ErTiSi in P4/nmm, (001) surface, 7.5 Å film by DFT (PBEsol) -> E$_{vac}$ − E$_F$ 2.81 eV
CuNi$_2$ in C2/c, (001) facet, slab thickness = 4.0 Å by DFT (r2SCAN) -> E$_{vac}$ − E$_F$ 4.84 eV
Pt$_2$La$_2$Ca in P4/mbm, (101) facet, slab thickness = 14.4 Å by hybrid DFT (HSE06) -> E$_{vac}$ − E$_F$ 2.80 eV
Al$_5$Mn$_2$Sc in I4/mmm, (100) facet, slab thickness = 5.9 Å by DFT (r2SCAN) -> E$_{vac}$ − E$_F$ 4.27 eV
PtNi3Si4 in P21/m, (001) surface, 11.3 Å film by DFT (PBEsol) -> E$_{vac}$ − E$_F$ 4.58 eV
Cu$_2$Ag$_3$Co in C2/m, (110) facet, slab thickness = 10.3 Å by r2SCAN+rVV10 -> E$_{vac}$ − E$_F$ 4.27 eV
InRh$_2$Ta$_2$, (001)-cut slab, ca. 8 Å thick, in the ordered crystal's own setting, outermost Ta sites occupied by V by DFT (LDA) -> E$_{vac}$ − E$_F$ 3.35 eV
CoRuScP$_2$ in I$\bar{4}$m2, (100) facet, slab thickness = 5.7 Å by hybrid DFT (HSE06) -> E$_{vac}$ − E$_F$ 4.47 eV
Zr4CoPd in P4/mcc, (101) surface, 8.3 Å film by r2SCAN+rVV10 -> E$_{vac}$ − E$_F$ 3.60 eV
Pd6Ge2Sb in P-62m, (10-10) surface, 6.2 Å film by DFT (PBEsol) -> E$_{vac}$ − E$_F$ 4.70 eV
AuSrAs in P6$_3$/mmc, (11$\bar{2}$0) facet, slab thickness = 11.1 Å by DFT (r2SCAN) -> E$_{vac}$ − E$_F$ 3.79 eV
Nb3Cr in Fm-3m, (110) surface, 6.7 Å film by hybrid DFT (HSE06) -> E$_{vac}$ − E$_F$ 4.65 eV
Ti$_2$Te$_3$ in C2/m, (010) facet, slab thickness = 5.6 Å by DFT (PBEsol) -> E$_{vac}$ − E$_F$ 4.47 eV
Mg3Ir2Ag, (110) film, about 11 Å thick (on the ordered crystal's own axes), with Cu for the outermost Ag by HISS -> E$_{vac}$ − E$_F$ 4.28 eV
GaPd$_2$Sc$_2$ in Immm, (001) facet, slab thickness = 11.5 Å by PBEsol+D3(BJ)+SOC -> E$_{vac}$ − E$_F$ 2.82 eV
clinopyroxene cobalt metagermanate, (001) facet, slab thickness = 7.4 Å by DFT (PBEsol) -> E$_{vac}$ − E$_F$ 5.42 eV